r²SCAN with semicore states run on low-density amorphous InGaZnO4 (5.53 g/cm³), Zn atom (bonded to 4 O at 1.88 to 2.02 Å), no defects, quench #6 (remark: such values missed their lab check; a learned potential made the glass) finished: zinc-67 quadrupolar coupling C_Q = 25.7 MHz